DFT results

amorphous phase of In-Ga-Zn-O with 1:2:1 cation stoichiometry, O atom (neighbours Ga at 1.83 Å (which has 3 O), Zn at 1.88 Å (4 O), In at 2.08 Å (5 O); 3.28 Å from the defect) at an O vacancy (charge +1; the missing O was bonded to 2 Ga and 1 Zn; nearest metals Zn at 1.8 Å, Ga at 1.9 Å, Ga at 2.3 Å, Ga at 2.9 Å and Ga at 3.6 Å) by HSE06 on r²SCAN geometries (remark: a learned potential made the glass; this form is never the stable one in HSE06) -> net s spin on the atom (in its PAW sphere) 0.007 electrons, net p spin on the atom (in its PAW sphere) 0.041 electrons
amorphous InGaO_x (In/Ga = 2/1), In atom (neighbours O at 2.06, 2.08, 2.11, 2.15 and 2.44 Å; nearest metal In at 3.26 Å; 5.48 Å from the defect) at an O vacancy holding one H (charge 0; as H on metal; the missing O was bonded to 2 In and 1 Ga; nearest metals Ga at 1.9 Å, In at 2.2 Å, In at 2.3 Å, In at 3.4 Å and In at 3.5 Å) by HSE06 on r²SCAN geometries (remark: a learned potential made the glass; this form is never the stable one in HSE06) -> net s spin on the atom (in its PAW sphere) 0.002 electrons, net p spin on the atom (in its PAW sphere) 0.000 electrons, net d spin on the atom (in its PAW sphere) 0.000 electrons
amorphous GaZnO_x (Ga/Zn = 1/2), Zn atom (neighbours O at 1.92, 1.93 and 1.93 Å; nearest metal Zn at 2.91 Å; 2.05 Å from the defect) at an O vacancy (charge +1; the missing O was bonded to 4 Zn; nearest metals Zn at 1.8 Å, Zn at 2.0 Å, Zn at 2.1 Å, Ga at 2.9 Å and Zn at 3.0 Å) by HSE06 on r²SCAN geometries (remark: a learned potential made the glass; this form is never the stable one in HSE06) -> net s spin on the atom (in its PAW sphere) 0.013 electrons, net p spin on the atom (in its PAW sphere) 0.016 electrons, net d spin on the atom (in its PAW sphere) 0.005 electrons
non-crystalline Ga2O3, Ga atom (neighbours O at 1.86, 1.87, 1.91 and 1.92 Å; nearest metal Ga at 2.78 Å; 1.9 Å from the defect) at an O vacancy (charge +1; the missing O was bonded to 3 Ga; nearest metals Ga at 1.7 Å, Ga at 1.9 Å, Ga at 2.1 Å, Ga at 3.0 Å and Ga at 3.5 Å) by LAK on r²SCAN geometries (remark: a learned potential made the glass; this form is never the stable one in HSE06) -> net s spin on the atom (in its PAW sphere) 0.015 electrons, net p spin on the atom (in its PAW sphere) 0.017 electrons, net d spin on the atom (in its PAW sphere) 0.010 electrons
amorphous InZnO_x (In/Zn = 1/3), In atom (neighbours O at 2.10, 2.15, 2.15, 2.16 and 2.22 Å; nearest metal Zn at 2.99 Å; 4.89 Å from the defect) at an O vacancy (charge +1; the missing O was bonded to 1 In and 3 Zn; nearest metals Zn at 2.0 Å, Zn at 2.2 Å, In at 2.4 Å, Zn at 2.8 Å and Zn at 3.4 Å) by LAK on r²SCAN geometries (remark: a learned potential made the glass; it may ionize in a larger cell; this form is never the stable one in HSE06) -> net s spin on the atom (in its PAW sphere) 0.002 electrons, net p spin on the atom (in its PAW sphere) -0.001 electrons, net d spin on the atom (in its PAW sphere) 0.000 electrons
non-crystalline InGaZnO4, In atom (neighbours O at 2.02, 2.07, 2.14, 2.18 and 2.28 Å; nearest metal Zn at 3.03 Å; 2.74 Å from the defect) at an O vacancy holding one H (charge 0; as H on metal; the missing O was bonded to 2 In and 1 Ga; nearest metals Ga at 2.1 Å, Ga at 2.3 Å, In at 2.5 Å, In at 2.7 Å and In at 3.4 Å) by HSE06 on r²SCAN geometries (remark: a learned potential made the glass; it may ionize in a larger cell; this form is never the stable one in HSE06) -> net s spin on the atom (in its PAW sphere) 0.007 electrons, net p spin on the atom (in its PAW sphere) 0.003 electrons, net d spin on the atom (in its PAW sphere) 0.001 electrons
amorphous InZnO_x (In/Zn = 5/1), In atom (neighbours O at 2.14, 2.17, 2.30 and 2.33 Å; nearest metal Zn at 2.86 Å; 2.98 Å from the defect) with the most spin in its sphere at an O vacancy (charge +1; the missing O was bonded to 3 In; nearest metals In at 2.3 Å, In at 2.4 Å, In at 2.8 Å, In at 3.0 Å and In at 3.2 Å) by LAK on r²SCAN geometries (remark: a learned potential made the glass; it may ionize in a larger cell; this form is never the stable one in HSE06) -> net s spin on the atom (in its PAW sphere) 0.145 electrons, net p spin on the atom (in its PAW sphere) 0.067 electrons, net d spin on the atom (in its PAW sphere) 0.000 electrons
amorphous phase of In-Ga-Zn-O with 2:1:1 cation stoichiometry, O atom (neighbours Zn at 2.02 Å (which has 4 O), In at 2.08 Å (4 O), In at 2.11 Å (4 O), In at 2.25 Å (6 O); 2.39 Å from the defect) at an O vacancy (charge +1; the missing O was bonded to 3 In and 1 Zn; nearest metals In at 1.4 Å, In at 2.5 Å, In at 2.6 Å, Zn at 2.6 Å and Zn at 3.6 Å) by LAK on r²SCAN geometries (remark: a learned potential made the glass; it may ionize in a larger cell; this form is never the stable one in HSE06) -> net s spin on the atom (in its PAW sphere) 0.010 electrons, net p spin on the atom (in its PAW sphere) 0.055 electrons
amorphous GaZnO_x (Ga/Zn = 5/1), O atom (neighbours Ga at 1.84 Å (which has 4 O), Ga at 1.89 Å (3 O), Ga at 1.94 Å (5 O); 2.78 Å from the defect) at an O vacancy (charge +1; the missing O was bonded to 3 Ga; nearest metals Ga at 1.6 Å, Ga at 2.3 Å, Ga at 2.5 Å, Ga at 2.9 Å and Ga at 3.3 Å) by r2SCAN (remark: a learned potential made the glass; it may ionize in a larger cell; this form is never the stable one in HSE06) -> net s spin on the atom (in its PAW sphere) 0.008 electrons, net p spin on the atom (in its PAW sphere) 0.028 electrons
amorphous phase of In-Ga-Zn-O with 3:1:2 cation stoichiometry, Zn atom (neighbours O at 1.96, 1.98, 2.02, 2.07 and 2.45 Å; nearest metal Ga at 2.93 Å; 2.88 Å from the defect) at interstitial H (charge 0; as H on metal; nearest metals Zn at 1.7 Å, In at 1.9 Å, In at 2.8 Å, Zn at 2.9 Å and Zn at 3.0 Å) by r2SCAN (remark: a learned potential made the glass; the structure isn't a minimum in HSE06; this form is never the stable one in HSE06) -> net s spin on the atom (in its PAW sphere) -0.003 electrons, net p spin on the atom (in its PAW sphere) -0.001 electrons, net d spin on the atom (in its PAW sphere) 0.005 electrons
amorphous Ga-Zn oxide (Ga:Zn = 1:1), Zn atom (neighbours O at 1.94, 2.01 and 2.35 Å; nearest metal Zn at 2.74 Å; 2.86 Å from the defect) with the most spin in its sphere at an O vacancy holding one H (charge 0; as H on metal; the missing O was bonded to 1 Ga and 3 Zn; nearest metals Ga at 1.9 Å, Zn at 2.4 Å, Zn at 2.6 Å, Ga at 2.8 Å and Zn at 2.9 Å) by HSE06 on r²SCAN geometries (remark: a learned potential made the glass; this form is never the stable one in HSE06) -> net s spin on the atom (in its PAW sphere) 0.079 electrons, net p spin on the atom (in its PAW sphere) 0.054 electrons, net d spin on the atom (in its PAW sphere) 0.004 electrons
amorphous phase of In-Ga-Zn-O with 1:3:2 cation stoichiometry, In atom (neighbours O at 2.04, 2.09, 2.10, 2.19 and 2.28 Å; nearest metal Ga at 3.10 Å; 5.02 Å from the defect) at an O vacancy holding one H (charge 0; as H on metal; the missing O was bonded to 3 Ga; nearest metals Ga at 1.8 Å, Ga at 1.8 Å, Ga at 2.0 Å, Ga at 3.5 Å and Zn at 3.5 Å) by HSE06 on r²SCAN geometries (remark: a learned potential made the glass; it may ionize in a larger cell; this form is never the stable one in HSE06) -> net s spin on the atom (in its PAW sphere) 0.006 electrons, net p spin on the atom (in its PAW sphere) 0.003 electrons, net d spin on the atom (in its PAW sphere) 0.001 electrons
amorphous InZnO_x (In/Zn = 1/2), Zn atom (neighbours O at 1.94, 1.98, 2.00 and 2.05 Å; H at 1.77 Å; nearest metal Zn at 2.71 Å; 1.77 Å from the defect) at interstitial H (charge 0; as H on metal; nearest metals Zn at 1.8 Å, Zn at 1.8 Å, Zn at 1.9 Å, Zn at 2.8 Å and In at 3.2 Å) by r2SCAN (remark: a learned potential made the glass; this form is never the stable one in HSE06) -> net s spin on the atom (in its PAW sphere) -0.006 electrons, net p spin on the atom (in its PAW sphere) -0.003 electrons, net d spin on the atom (in its PAW sphere) 0.067 electrons
amorphous In-Ga-Zn oxide (In:Ga:Zn = 3:1:1), In atom (neighbours O at 2.09, 2.11, 2.13 and 2.13 Å; nearest metal Ga at 3.39 Å; 2.12 Å from the defect) at an O vacancy (charge +1; the missing O was bonded to 3 In; nearest metals In at 2.1 Å, In at 2.1 Å, In at 2.1 Å, Ga at 3.5 Å and In at 3.8 Å) by LAK on r²SCAN geometries (remark: a learned potential made the glass; this form is never the stable one in HSE06) -> net s spin on the atom (in its PAW sphere) 0.016 electrons, net p spin on the atom (in its PAW sphere) 0.017 electrons, net d spin on the atom (in its PAW sphere) 0.008 electrons
amorphous InGaO_x (In/Ga = 1/2), In atom (neighbours O at 2.10, 2.14, 2.19, 2.23, 2.28 and 2.41 Å; H at 2.05 Å; nearest metal Ga at 3.13 Å; 2.05 Å from the defect) at an O vacancy holding two H (charge +1; as two H on metals; the missing O was bonded to 1 In and 2 Ga; nearest metals Ga at 1.8 Å, In at 2.4 Å, In at 3.1 Å, Ga at 3.3 Å and Ga at 3.4 Å) by LAK on r²SCAN geometries (remark: a learned potential made the glass; this form is never the stable one in HSE06) -> net s spin on the atom (in its PAW sphere) -0.004 electrons, net p spin on the atom (in its PAW sphere) -0.002 electrons, net d spin on the atom (in its PAW sphere) 0.007 electrons
amorphous phase of In-Ga-Zn-O with 5:1:3 cation stoichiometry, O atom (neighbours In at 2.11 Å (which has 5 O), In at 2.14 Å (6 O), In at 2.15 Å (4 O), In at 2.17 Å (5 O); 2.64 Å from the defect) at an O vacancy (charge +1; the missing O was bonded to 4 In; nearest metals In at 2.0 Å, In at 2.4 Å, In at 2.6 Å, In at 2.6 Å and Zn at 3.3 Å) by r2SCAN (remark: a learned potential made the glass; it may ionize in a larger cell) -> net s spin on the atom (in its PAW sphere) 0.009 electrons, net p spin on the atom (in its PAW sphere) 0.048 electrons